Task: estimate the r²SCAN result for FeSi<sub>64</sub> (P-43m, no. 215).
Answer: net magnetization 0.00 μ_B/atom

Task: estimate the r²SCAN+U result for the (010) surface of Ni(VO)2(PO4)2 (P21/c) (ending in P over NiO4, from the bulk band edges).
Answer: electron affinity χ 4.78 eV

Q: What does r²SCAN with HSE06 band edges give for the point defect Ca<sub>Bi</sub> in Ca<sub>2</sub>BiO<sub>2</sub>(AsO<sub>4</sub>) (Cmc2<sub>1</sub>, no. 36)?
A: The acceptor ionization energy (0/−) is 1.27 eV and the (0/−) defect level below the bottom of the conduction band is 3.26 eV.

Task: estimate the r²SCAN result for sodalite-type Ca<sub>4</sub>Al<sub>6</sub>O<sub>13</sub>.
Answer: theoretical bandgap 4.51 eV

Q: What does r²SCAN give for the (10-10) facet of ScS (P6<sub>3</sub>/mmc, no. 194) (terminated by S (out of Sc<sub>2</sub>S) over 2 Sc (out of Sc<sub>2</sub>S) and 2 S)?
A: The outward shift δz of outer S atoms with respect to mid-slab is -0.18 Å.

Q: What does r²SCAN+rVV10 give for the (211) facet of CsSH (I4/m, no. 87) (terminated by H over Cs<sub>2</sub>S<sub>2</sub>, H and H)?
A: The outward shift δz of outer H atoms with respect to mid-slab is 0.60 Å.

Q: What does r²SCAN give for a randomly substituted solid solution of Gd<sub>2</sub>Si<sub>0.625</sub>Ge<sub>0.375</sub>O<sub>5</sub> (P2<sub>1</sub>/c, no. 14)?
A: The volume per atom is 13.2 Å3/atom.

Task: estimate the r²SCAN with HSE06 band edges result for Zn vacancy in Zn8TeSe7 (F-43m) (site 16e at 0.62 0.62 0.62) (remark: further charges may be stable).
Answer: (−/2−) defect level above the top of the valence band 0.66 eV and (−/2−) defect level below the bottom of the conduction band 1.47 eV